{"compound": "clean W(110)", "system": "reaction [C2H5S]* + Hf(NMe2)4 → NMe2* + [C2H5S]Hf(NMe2)3 (Hf(NMe2)4 = tetrakis(dimethylamido)hafnium) at a full inhibitor layer of diethyl disulfide (bound by Et2S2 → 2 C2H5S*; 2.7 per nm²), less one molecule per cell,, in-plane cell area 1.48 nm²", "method": "rev-vdW-DF2//r²SCAN+rVV10", "remark": "not checked against measurements", "reaction energy (from the separated reactants to the adsorbed products) [eV]": -0.12, "reaction energy (from the separated reactants to the separated products) [eV]": 1.03}
{"compound": "a-HfO2 (6.7 OH/nm²)", "system": "reaction O-H* + Y(MeCp)3 → O-Y(MeCp)2* + MeCpH (Y(MeCp)3 = tris(methylcyclopentadienyl)yttrium) at a full inhibitor layer of (dimethylamino)trimethylsilane (bound by SiMe3(NMe2) + H* → SiC3H9* + C2H7N; 2.5 per nm²), lateral cell area 1.19 nm², under 10 Pa of gas", "method": "transition-state theory on rev-vdW-DF2//r²SCAN+rVV10", "remark": "not checked against measurements; a surface atom is drawn up, over an unknown barrier; an unconfirmed saddle; one patch of a glass that a learned potential made; with estimated vibrations", "log10 of the net rate per site in s⁻¹, ignoring competing reactions (150 °C)": -23.6, "log10 of the net rate per site in s⁻¹, ignoring competing reactions (250 °C)": -19.7, "log10 of the net rate per site in s⁻¹, ignoring competing reactions (350 °C)": -17.0}